Relaxed structures from a DFT study of Cu on In's site at the In core of the 30° Shockley partial in InP (F-43m)

They can include metastable forms and reference structures, such as a clean host or a free molecule. Learned potentials proposed many of the starting structures, and made any amorphous part.

The defect in the dipole's cell (CuIn287P288, charge +3, net moment 1 μB), relaxed in r2SCAN:
576
Lattice="22.3452 -20.4671 0.9988 21.172 20.4671 -0.9253 0 0 16.707" pbc="T T T"
P 13.005 9.786 -0.396
In 15.428 10.641 -0.284
In 29.912 10.63 -0.341
P 15.453 13.216 -0.282
P 17.893 6.391 -0.218
P 25.143 6.374 -0.175
In 20.31 7.229 -0.179
In 27.538 7.235 -0.234
P 20.282 9.785 -0.208
P 27.512 9.782 -0.25
In 22.695 10.629 -0.2
P 22.697 13.185 -0.174
In 17.884 14.047 -0.194
In 25.103 14.035 -0.205
P 22.809 2.966 -0.081
In 17.968 3.838 -0.139
In 25.204 3.822 -0.1
P 17.949 16.612 -0.119
P 25.127 16.589 -0.13
In 20.381 17.473 -0.085
In 15.863 0.441 0.047
P 13.525 -0.482 0.144
P 27.793 -0.452 0.088
P 20.553 -0.429 0.063
In 22.958 0.415 0.061
P 18.3 -3.829 0.212
P 25.579 -3.844 0.226
In 20.707 -2.982 0.185
In 13.55 -3.036 0.294
In 27.993 -3.005 0.274
P 30.524 -7.238 0.41
P 32.965 -3.758 0.403
In 11.177 -6.567 0.478
In 32.939 -6.355 0.504
P 11.228 -4.054 0.49
P 8.742 -7.297 0.616
In 6.346 -3.012 0.73
In 35.413 -3.007 0.787
P 6.387 -0.449 0.863
In 4.053 0.465 0.975
P 35.701 -0.438 1.096
P 42.9 -0.431 1.061
In 40.5 0.435 1.096
P 4.406 2.998 1.232
In 6.86 3.825 1.3
In 35.98 3.931 1.441
P 6.92 6.383 1.422
P 35.979 6.462 1.529
P 9.972 -0.641 1.629
In 33.53 0.668 1.553
In 9.358 7.192 1.624
P 11.893 2.918 1.722
P 33.56 3.15 1.687
In 31.151 7.268 1.709
P 31.14 9.811 1.731
In 11.791 10.651 1.675
P 14.243 6.381 1.773
P 16.648 9.795 1.815
In 26.307 10.631 1.846
In 14.302 3.822 1.854
In 28.791 3.855 1.91
P 21.523 6.378 1.919
P 28.761 6.4 1.851
In 16.665 7.232 1.856
In 23.931 7.227 1.912
P 23.902 9.781 1.887
In 19.07 10.634 1.876
P 19.086 13.195 1.896
P 26.304 13.183 1.871
In 21.504 14.045 1.92
P 19.185 2.977 1.972
P 26.42 2.968 1.998
In 21.594 3.824 1.996
P 21.56 16.604 1.998
In 23.975 17.468 1.982
In 12.243 0.406 2.146
In 21.941 -16.616 2.222
P 16.957 -0.425 2.197
P 24.19 -0.443 2.16
P 31.386 -0.435 2.168
In 19.358 0.429 2.156
In 26.578 0.421 2.156
P 19.522 -17.48 2.255
P 22.005 -14.06 2.32
In 24.425 -13.211 2.334
In 21.999 -6.389 2.347
P 21.934 -3.835 2.279
In 17.106 -2.978 2.306
In 24.344 -2.996 2.297
In 17.22 -13.172 2.373
P 24.446 -10.651 2.372
P 17.207 -10.627 2.415
In 19.618 -9.784 2.37
In 26.867 -9.812 2.425
P 19.587 -7.231 2.359
P 26.86 -7.247 2.4
In 14.755 -6.401 2.443
P 14.712 -3.846 2.408
P 29.249 -3.837 2.392
In 29.281 -6.408 2.481
In 9.962 -3.106 2.472
In 31.674 -2.997 2.451
P 31.724 -10.696 2.572
In 12.376 -9.813 2.557
P 12.359 -7.268 2.602
P 34.158 -7.232 2.615
In 7.534 -6.443 2.711
In 36.592 -6.417 2.809
P 7.559 -3.893 2.768
In 7.817 0.423 2.797
P 36.646 -3.842 2.878
In 39.094 -3.01 2.976
P 2.952 -0.439 3.078
In 0.564 0.436 3.116
P 39.29 -0.446 3.18
In 36.941 0.487 3.205
P 8.133 2.922 3.374
P 37.105 3.021 3.521
In 34.785 7.281 3.64
In 10.592 3.716 3.749
P 10.582 6.302 3.735
In 32.327 3.948 3.797
P 32.369 6.47 3.797
In 12.998 7.202 3.844
P 13.003 9.78 3.783
In 29.928 10.65 3.83
In 27.546 7.246 3.943
P 27.525 9.795 3.926
In 15.428 10.628 3.898
P 15.454 13.198 3.907
P 15.528 2.971 3.981
P 29.996 3.002 4.015
In 17.951 3.821 4.043
P 17.885 6.381 3.959
P 25.151 6.381 4.001
In 20.303 7.226 3.999
P 20.282 9.785 3.968
In 22.696 10.635 3.977
P 22.71 13.195 4.001
In 17.881 14.036 3.987
In 25.121 14.052 3.971
P 25.185 16.613 4.045
P 22.818 2.97 4.095
In 25.21 3.83 4.078
P 17.94 16.6 4.064
In 20.368 17.461 4.095
P 20.596 -0.434 4.235
In 15.666 0.426 4.247
In 22.987 0.421 4.238
In 30.146 0.471 4.233
P 23.126 -17.477 4.308
In 25.552 -16.617 4.325
P 27.795 -0.455 4.267
In 18.354 -16.598 4.355
P 25.625 -14.061 4.427
In 20.811 -13.195 4.414
P 23.212 -7.238 4.443
P 18.323 -3.836 4.387
P 25.575 -3.844 4.403
In 20.724 -2.986 4.362
P 13.226 -0.436 4.371
P 18.396 -14.046 4.452
In 28.052 -13.221 4.502
P 28.085 -10.657 4.524
P 20.817 -10.64 4.456
In 16.007 -9.79 4.515
In 23.234 -9.796 4.457
P 15.978 -7.243 4.515
In 18.382 -6.389 4.45
In 25.63 -6.405 4.477
In 13.478 -2.986 4.475
In 27.991 -3.012 4.455
P 13.604 -10.653 4.61
In 30.512 -9.822 4.642
P 30.522 -7.243 4.588
P 32.967 -3.773 4.591
In 11.115 -6.358 4.664
In 32.943 -6.372 4.684
P 11.059 -3.769 4.683
P 8.738 -7.267 4.79
In 6.433 -3.006 4.899
In 35.419 -3.018 4.966
P 6.723 -0.445 4.989
In 4.276 0.423 5.119
P 42.861 -0.444 5.249
P 35.699 -0.441 5.28
In 40.486 0.441 5.292
P 4.44 2.976 5.397
In 6.882 3.808 5.458
In 35.989 3.944 5.64
P 6.93 6.371 5.585
P 35.983 6.471 5.722
In 33.55 0.674 5.833
In 9.362 7.192 5.793
P 11.842 2.883 5.929
P 33.569 3.157 5.89
In 31.145 7.286 5.901
P 31.139 9.823 5.909
In 11.792 10.65 5.853
In 14.274 3.792 6.044
P 14.229 6.359 5.956
P 28.761 6.402 6.03
In 16.654 7.218 6.036
P 16.644 9.783 5.998
In 26.306 10.626 6.021
P 19.191 2.978 6.145
In 28.787 3.858 6.103
P 21.525 6.379 6.093
In 23.932 7.226 6.088
P 23.901 9.779 6.062
In 19.067 10.628 6.053
P 19.088 13.19 6.075
P 26.298 13.176 6.052
In 21.506 14.043 6.094
In 23.98 17.476 6.142
P 26.418 2.966 6.176
In 21.598 3.825 6.17
P 21.565 16.604 6.169
P 16.977 -0.433 6.295
P 24.19 -0.443 6.347
In 19.371 0.429 6.294
In 26.579 0.418 6.343
P 19.516 -17.476 6.434
In 21.935 -16.61 6.402
P 31.394 -0.437 6.364
P 22.001 -14.055 6.498
In 24.419 -13.201 6.513
P 24.444 -10.644 6.549
P 19.586 -7.229 6.544
In 21.999 -6.39 6.529
P 14.713 -3.854 6.535
P 21.934 -3.834 6.465
In 17.105 -2.984 6.462
In 24.344 -2.996 6.479
In 17.226 -13.168 6.556
P 17.208 -10.623 6.601
In 19.62 -9.782 6.551
In 26.867 -9.809 6.605
P 26.86 -7.245 6.578
In 14.761 -6.406 6.601
P 29.248 -3.839 6.571
In 31.673 -3.009 6.638
In 12.106 0.399 6.566
P 31.725 -10.697 6.748
In 12.378 -9.816 6.691
P 12.363 -7.274 6.691
In 29.281 -6.412 6.659
P 34.158 -7.235 6.798
In 7.53 -6.461 6.902
In 9.927 -3.105 6.912
In 36.592 -6.418 6.991
P 7.529 -3.914 6.989
P 36.644 -3.843 7.062
In 39.094 -3.014 7.159
P 2.982 -0.428 7.173
In 0.587 0.437 7.247
In 7.678 0.44 7.221
P 39.288 -0.45 7.372
In 36.94 0.483 7.416
P 8.09 2.959 7.575
P 9.931 -0.633 7.737
P 37.11 3.017 7.708
In 34.778 7.312 7.829
In 10.56 3.737 7.945
P 10.574 6.317 7.914
In 32.332 3.954 8.011
P 32.369 6.478 7.981
In 12.995 7.208 8.022
P 13.003 9.786 7.962
In 29.916 10.625 8.016
P 17.893 6.391 8.136
In 27.54 7.235 8.125
P 20.282 9.785 8.146
P 27.514 9.782 8.104
In 15.428 10.634 8.078
P 15.455 13.207 8.091
In 25.104 14.035 8.148
P 15.557 2.975 8.154
P 30.001 3.003 8.196
In 17.967 3.838 8.215
P 25.144 6.374 8.179
In 20.31 7.229 8.175
In 22.695 10.63 8.153
P 22.697 13.185 8.179
In 17.886 14.041 8.165
P 17.952 16.605 8.243
P 25.127 16.589 8.224
P 22.811 2.967 8.273
In 25.206 3.822 8.26
In 20.383 17.47 8.271
P 27.803 -0.454 8.446
P 20.559 -0.427 8.418
In 15.862 0.442 8.401
In 22.966 0.416 8.421
In 30.153 0.472 8.44
P 23.134 -17.477 8.476
In 18.357 -16.599 8.541
In 25.563 -16.619 8.485
In 20.709 -2.979 8.539
P 13.524 -0.481 8.498
P 25.629 -14.062 8.593
P 18.398 -14.048 8.632
In 20.813 -13.196 8.596
P 20.821 -10.641 8.634
In 23.236 -9.797 8.638
P 23.216 -7.239 8.621
In 18.37 -6.38 8.629
P 18.303 -3.826 8.566
P 25.579 -3.843 8.581
In 13.55 -3.036 8.647
In 27.994 -3.01 8.638
In 28.06 -13.232 8.669
P 28.087 -10.664 8.699
In 15.995 -9.778 8.695
P 15.961 -7.228 8.696
In 25.632 -6.403 8.655
P 13.58 -10.612 8.79
In 30.513 -9.824 8.819
P 30.521 -7.244 8.767
In 11.178 -6.568 8.832
P 11.228 -4.055 8.844
P 32.965 -3.772 8.775
In 32.94 -6.369 8.864
P 8.743 -7.301 8.97
In 6.347 -3.013 9.082
In 35.418 -3.01 9.15
P 6.387 -0.45 9.216
In 4.054 0.465 9.328
P 42.914 -0.434 9.418
P 35.692 -0.44 9.474
In 40.522 0.436 9.471
P 4.406 2.998 9.585
In 6.861 3.826 9.654
In 35.989 3.93 9.831
P 6.92 6.384 9.776
P 35.983 6.462 9.893
P 9.972 -0.641 9.981
In 9.359 7.194 9.979
In 11.791 10.657 10.034
In 33.562 0.67 10.124
P 11.892 2.918 10.075
P 33.57 3.157 10.09
P 14.243 6.381 10.128
In 31.15 7.27 10.097
P 31.141 9.813 10.095
In 14.302 3.822 10.208
P 28.761 6.399 10.209
In 16.666 7.23 10.213
P 16.65 9.792 10.175
P 23.902 9.781 10.24
In 19.072 10.633 10.232
In 26.307 10.631 10.2
P 26.304 13.183 10.224
P 19.186 2.977 10.325
In 21.594 3.824 10.35
In 28.796 3.854 10.294
P 21.524 6.378 10.271
In 23.931 7.227 10.266
P 19.089 13.194 10.254
In 21.506 14.044 10.275
In 23.976 17.467 10.336
P 26.424 2.965 10.353
P 21.562 16.603 10.354
P 24.205 -0.439 10.517
In 12.242 0.406 10.499
In 19.358 0.429 10.509
In 26.601 0.419 10.531
P 19.525 -17.478 10.615
In 21.943 -16.615 10.577
P 21.936 -3.832 10.633
P 16.957 -0.425 10.55
P 31.383 -0.431 10.56
P 22.006 -14.059 10.675
In 17.222 -13.17 10.733
In 24.426 -13.21 10.689
P 24.446 -10.65 10.727
In 19.62 -9.782 10.724
P 19.589 -7.23 10.713
In 22 -6.387 10.702
In 17.106 -2.978 10.659
In 24.347 -2.993 10.654
P 17.208 -10.625 10.769
In 26.868 -9.811 10.779
P 26.86 -7.246 10.755
In 14.756 -6.4 10.798
In 29.28 -6.405 10.836
P 14.712 -3.846 10.762
P 29.247 -3.835 10.752
In 9.961 -3.105 10.825
In 31.672 -2.996 10.824
P 31.725 -10.693 10.929
In 12.376 -9.813 10.915
P 12.359 -7.268 10.957
P 34.156 -7.224 10.981
In 7.535 -6.443 11.064
P 7.559 -3.893 11.121
In 7.817 0.424 11.149
In 36.586 -6.4 11.173
P 36.636 -3.823 11.253
In 39.09 -3.008 11.332
P 2.957 -0.44 11.433
P 39.298 -0.448 11.536
In 0.571 0.437 11.476
In 36.939 0.458 11.634
P 8.134 2.923 11.727
P 37.114 3.01 11.896
In 34.777 7.272 12.007
In 10.592 3.717 12.103
P 10.583 6.303 12.089
P 13.005 9.783 12.138
P 32.372 6.439 12.169
In 12.999 7.204 12.198
In 29.925 10.656 12.187
P 15.528 2.97 12.334
In 32.366 3.9 12.258
P 17.886 6.379 12.314
In 27.545 7.246 12.3
P 20.284 9.784 12.323
P 27.524 9.796 12.28
In 15.428 10.634 12.253
In 22.697 10.635 12.33
P 15.454 13.205 12.262
In 17.882 14.041 12.342
In 25.122 14.053 12.325
P 22.818 2.97 12.447
P 30.006 2.993 12.375
In 17.952 3.82 12.396
In 25.212 3.828 12.433
P 25.15 6.38 12.354
In 20.304 7.225 12.352
P 22.712 13.195 12.355
P 17.939 16.604 12.421
P 25.186 16.613 12.399
In 20.366 17.461 12.449
P 20.596 -0.435 12.587
P 27.839 -0.437 12.633
In 15.666 0.425 12.6
In 22.988 0.42 12.589
P 23.129 -17.475 12.662
In 18.349 -16.6 12.718
In 25.555 -16.615 12.679
P 18.322 -3.838 12.741
In 20.724 -2.988 12.716
P 13.225 -0.436 12.725
In 30.225 0.465 12.696
P 25.628 -14.058 12.781
P 18.398 -14.048 12.809
In 20.812 -13.195 12.771
P 20.818 -10.639 12.811
In 23.235 -9.794 12.812
P 23.216 -7.236 12.798
In 18.381 -6.391 12.804
In 25.634 -6.399 12.832
P 25.581 -3.838 12.758
In 13.478 -2.986 12.828
In 27.995 -2.991 12.818
In 28.054 -13.217 12.856
P 28.088 -10.651 12.878
In 16.005 -9.795 12.871
P 15.977 -7.247 12.869
P 30.526 -7.231 12.943
P 13.603 -10.659 12.966
In 30.515 -9.812 12.997
In 11.114 -6.356 13.018
In 32.94 -6.339 13.046
P 11.059 -3.768 13.037
P 32.969 -3.742 12.958
P 8.736 -7.263 13.145
In 6.433 -3.005 13.252
In 35.401 -2.885 13.311
P 6.725 -0.444 13.343
In 4.279 0.424 13.474
P 42.864 -0.445 13.604
P 35.502 -0.3 13.601
In 40.486 0.435 13.654
P 4.442 2.978 13.752
In 6.884 3.81 13.812
P 6.931 6.374 13.939
In 35.905 3.885 14.002
P 35.967 6.431 14.078
In 9.363 7.196 14.147
Cu 33.552 0.621 14.186
P 33.577 2.892 14.237
In 11.794 10.659 14.206
P 11.843 2.884 14.283
P 14.23 6.358 14.308
In 31.146 7.285 14.254
P 16.646 9.784 14.349
P 31.136 9.824 14.262
In 14.274 3.792 14.397
P 21.525 6.378 14.446
P 28.759 6.4 14.383
In 16.655 7.218 14.388
In 23.932 7.225 14.44
P 23.9 9.778 14.416
In 19.069 10.629 14.407
In 26.305 10.627 14.374
P 19.089 13.191 14.428
P 26.297 13.177 14.406
In 21.507 14.044 14.448
P 19.191 2.977 14.498
P 26.418 2.965 14.529
In 21.598 3.824 14.522
In 28.794 3.852 14.456
P 21.566 16.604 14.522
In 23.98 17.476 14.496
P 16.975 -0.435 14.648
In 19.369 0.427 14.646
P 24.186 -0.444 14.698
P 31.594 -0.291 14.749
In 26.578 0.414 14.686
P 19.523 -17.479 14.79
In 21.938 -16.609 14.757
P 21.932 -3.837 14.818
In 17.105 -2.986 14.815
In 24.343 -2.997 14.831
P 22.006 -14.053 14.852
In 17.208 -13.192 14.911
In 24.423 -13.197 14.866
P 24.45 -10.638 14.903
In 19.613 -9.791 14.905
P 19.583 -7.236 14.897
P 26.873 -7.23 14.931
In 21.996 -6.394 14.882
P 14.712 -3.855 14.888
P 29.276 -3.802 14.923
In 12.106 0.4 14.92
P 17.2 -10.64 14.955
In 12.376 -9.817 15.044
In 26.873 -9.798 14.958
P 12.362 -7.274 15.044
In 14.761 -6.407 14.954
In 29.296 -6.381 15.011
In 31.688 -2.875 14.984
P 31.728 -10.691 15.1
P 34.159 -7.223 15.148
In 7.528 -6.457 15.255
In 36.585 -6.383 15.329
P 7.529 -3.911 15.343
In 9.927 -3.104 15.266
P 36.633 -3.801 15.388
In 39.086 -2.991 15.508
P 2.982 -0.428 15.527
In 0.586 0.437 15.602
In 7.678 0.441 15.576
P 39.245 -0.431 15.713
In 36.858 0.469 15.668
P 8.09 2.96 15.929
P 37.11 2.999 16.05
P 9.931 -0.632 16.091
In 32.367 3.897 16.249
In 34.767 7.304 16.168
In 10.561 3.737 16.299
P 10.575 6.318 16.267
P 32.37 6.441 16.314
In 12.996 7.209 16.374
P 15.557 2.975 16.507
P 30.011 3 16.544
In 30.152 0.45 16.709
P 23.136 -17.477 16.831
In 25.564 -16.618 16.839
In 18.344 -16.607 16.887
P 25.631 -14.06 16.947
In 20.81 -13.198 16.947
P 18.397 -14.054 16.984
In 28.061 -13.23 17.022
P 20.82 -10.643 16.987
In 15.991 -9.784 17.046
In 23.236 -9.798 16.99
P 15.959 -7.233 17.049
P 23.217 -7.24 16.974
In 18.368 -6.384 16.982
In 25.633 -6.403 17.007
P 28.089 -10.661 17.052
P 13.577 -10.618 17.141
In 30.514 -9.82 17.17
